Ga3AlP4 (P-43m), Bi-for-Al substitution, atomically ordered alloy
functional: DD-RSH-CAM
full width at half maximum of the emission band at 300 K for hole capture at charge 0: 0.22 eV

zinc-blende GaP (F-43m), As on Ga's site, charge +2
functional: r2SCAN
remark: such values missed their lab check, which had only other elements; metastable, as the same atoms form a lower defect; one k-point can split like atoms by about 0.3 eV
initial-state contribution to the P 2p XPS binding-energy shift from the pristine crystal, averaged over 4 atoms 2.4 Å from the defect centre: 1.50 eV
initial-state contribution to the Ga 2p XPS binding-energy shift from the pristine crystal, averaged over 11 atoms 3.9 Å from the defect centre: 0.67 eV